Computed values

Q: What does DFT (r2SCAN) give for a (010)-oriented InGaTe3 surface (space group Cc) (thickness t = 12.8 Å)?
A: The E_vac − E_CBM is 4.25 eV.

Task: estimate the MS0 result for a film, in (100) orientation, of CeCu2Si2 (≈8 Å thick, Ce → Y substitution at the outermost Ce sites).
Answer: work function Φ 4.21 eV

Q: What does DFT-PBEsol give for MgCdZn4P4 (space group C2/m)?
A: The volume per atom is 17.4 Å³/atom.

Task: estimate the DFT (r2SCAN) result for Mn_V (6-fold site) in Ta4V9 (space group R-3m) (substituted fraction x = 1/36).
Answer: lattice parameter a 4.971 Å, unit cell dimension c 27.06 Å, avg. dopant–NN distance (6 neighbors) 2.460 Å and ΔV_atom/V_atom -0.339 %

Task: estimate the DFT (LDA) result for a (110)-oriented La4SbSe2S surface (space group Imma) (thickness t = 6.1 Å).
Answer: work function Φ 3.27 eV

Task: estimate the PBEsol+SOC result for TaMnNiRh5 (space group Pmmm).
Answer: magnetic moment per atom 0.41 μB/atom

Task: estimate the DFT-PBEsol result for a (10-11)-oriented Ta7Rh6 surface (space group R-3m) (thickness t = 4.4 Å).
Answer: work function Φ 4.30 eV

Task: estimate the DFT-PBEsol result for P_O (site 1 of 3) in La4Ni3O8 (space group Fmmm) (substituted fraction x = 1/16) (remark: doubtful).
Answer: energy of substitution 5.13 eV

Q: What does DFT-PBEsol give for a (010)-oriented CeRuSn surface (space group C2/m) (thickness t = 9.5 Å)?
A: The theoretical energy band gap is 0.00 eV.

Q: What does DFT-PBEsol give for the (100) surface of Ga3NPSb (space group Imm2) (3.7 Å film)?
A: The theoretical energy band gap is 0.00 eV.

Task: estimate the PET-OMat-S (machine-learned potential) result for Zr2NiSi2 (space group C2/m) (remark: without LO-TO splitting).
Answer: top zone-centre optical mode 415 1/cm

Q: What does PBEsol0 give for Sr4Nb3SbO14 (space group Cm)?
A: The theoretical energy band gap is 4.55 eV.

Task: estimate the HSE06+D3(BJ) result for neutral Va_Te (next to 1 Hf and 2 Ta) in HfTaSe2Te2 (space group P-1) (periodic cell with 24 atoms).
Answer: density of electronic states g(E) within roughly 0.4 eV on either side of the Fermi level 0.269 states/eV per atom

Q: What does DFT-PBEsol give for a (100)-oriented AgGaS2 surface (space group Pmn2_1) (thickness t = 7.8 Å)?
A: The theoretical energy band gap is 1.52 eV.
Experiment gives bulk AgGaS2 (chalcopyrite, I-42d) a band gap of 2.55 eV.

Task: estimate the r2SCAN+D3(BJ) result for VSn2TaTe2Se6 (space group Pm).
Answer: theoretical density 6.341 g/cm³, average distance from each atom to its closest neighbor 2.625 Å, lattice parameter a 6.889 Å, unit cell dimension b 3.615 Å, unit cell dimension c 12.62 Å and lattice parameter β (conventional cell) 93.15 deg

Q: What does SevenNet-l3i5 (machine-learned potential) give for Ti3Co2Cu3 (space group P-62m) (remark: doubtful: it relaxed to a cell whose proportions differ from the given one's by over 8%)?
A: The elastic stiffness c44 is 55.33 GPa, the Poisson's ratio (Voigt–Reuss–Hill average) is 0.348, the isotropic aggregate V_P is 5.536 km s⁻¹, the polycrystalline transverse sound velocity is 2.674 km s⁻¹ and the elastic-constant Debye temperature T_D is 375.1 K.